Crystal & Case & Method & Remark & Result \\
\hline
2-cation-layer free-standing (001) slab of α-PbO$_2$-structured SnO$_2$ (Pbcn) & indexed on a 4.7 × 5.7 × 5.2 Å cell, bare & HSE06 on r2SCAN+rVV10 geometries & not checked against measurements & parent-crystal energy referenced to the bulk P42/mnm rutile phase 59.1 meV per cation \\
clean Mo(110) surface & surface Mo atom (bonded to 10 Mo, and to 2 C of the adsorbate; level with the adsorbate-free surface's top heavy atom; one of 2 alike) beside intact adsorbed HfCp(NMe2)3, coverage 0.89 per nm² & PBEsol ΔSCF on r2SCAN+rVV10 geometries & its lab check passed, but had no case like this; partly dissociated, with a bond stretched by over 18% & BE(Mo 3d5/2) relative to the Fermi edge with single-line experimental calibration 227.60 eV; Mo 3d5/2 chemical shift referenced to the substrate's own Mo 3d5/2 line -0.30 eV \\
Si–Ge bond cleavage in Si(GeH$_3$)(OH)$_2$-GeH$_3$ (a cluster model of SiGe) by HF in aqueous solution & 6 further explicit waters, etchant at 1 mol/L, associative path & ωB97M-V/SMD//B3LYP-D4 & this method missed its lab check & E$_{elec}$(PC) rel. to isolated reactants -154.7 kJ mol⁻¹ \\
amorphous indium gallium zinc oxide with an atomic ratio of In:Ga:Zn = 5:1:6 & O atom (bonded to 2 In and 1 Zn; to 2 In and 2 Zn without the defect; 2.73 Å from the defect) at an O vacancy with one H 2.5 Å away (charge -1; as H on metal; the missing O was bonded to 2 In and 2 Zn; the metals nearest to the vacant site are In at 1.6 Å, In at 1.9 Å, In at 2.5 Å, Zn at 2.5 Å and Zn at 2.8 Å) & r2SCAN & not checked against measurements; a learned potential made the glass; it may ionize in a larger cell; metals trap two of the electrons, and in HSE06 such forms are almost never as stable as charge +1; includes a lasting rearrangement of the glass; without the cell's charged background, about 0.2 eV higher per unit of positive charge; with the core hole its sign may differ & initial-state ΔBE(O 1s) vs. the O mean in the defect-free film -0.09 eV; O 1s binding energy shift without final-state effects, relative to the same atom in the absence of the defect 0.04 eV \\